When an O atom (bonded to 2 Ga and 1 Zn; 2.44 Å from the defect) at interstitial H (charge -1; as a hydroxyl; nearest metals Ga at 2.5 Å, Ga at 2.5 Å, Zn at 2.6 Å, Zn at 2.7 Å and Ga at 3.1 Å) in amorphous Ga-Zn mixed oxide with a molar Ga-to-Zn ratio of 2:1 is calculated with HSE06 on r²SCAN geometries (remark: such values missed their lab check; a learned potential made the glass; metals trap two of the electrons, and in HSE06 such forms are almost never as stable as charge +1; includes a lasting rearrangement of the glass), the ¹⁷O quadrupole coupling constant (C_Q) is 5.23 MHz. We ran PBEsol on Au-doped Cu(111)/bcc Ta(110) coincidence interface (area per solute 0.78 nm², surface cell ratio 14:10, relative rotation 10.2°, residual Ta strain 3.1% / -2.7%) (remark: the same calculation in r2SCAN missed its lab check; an idealized interface, with no sites tried inside the Ta; the conductor would break within itself first) and found that its solute-induced change in the work of separation per solute atom in the Rice-Wang model, solute on the Ta side after fracture (negative = embrittling) is -0.50 eV. When HfO2 (Pbcn, SG 60) with aluminum at 6.25% of cation sites, charge neutrality being kept by oxygen vacancies at 1.56% of oxygen sites (+2% biaxial strain relative to the polar phase's (111) plane, lowest-energy orientation for this phase, one Hf30Al2O63 SQS cell) is calculated with PBEsol (remark: not checked against measurements), the smallest of the three pseudocubic lattice parameters is 4.980 Å, the intermediate pseudocubic lattice parameter is 5.144 Å and the longest pseudocubic lattice constant is 5.522 Å. We ran rev-vdW-DF2 on the reaction Ru(C2H5)Cp(CO)* → Ru(C2H5)(CO)* + (Cp)* on Ru(10-15) (remark: this method missed its lab check; the barrier may be too low, as DFT didn't follow the whole path; the barrier may be far too high, as the path may not begin at the reactant's lowest pose) and found that its forward barrier Ea,fwd, referenced to the adsorbed reactant is 0.46 eV.